First-principles data

| Formula | Symmetry | Theory | G-modulus [GPa] | Young modulus [GPa] |
|---|---|---|---|---|
| ordered Rb0.5Na1.5PtC2 | No. 11 | r2SCAN+rVV10 | 23 | 61 |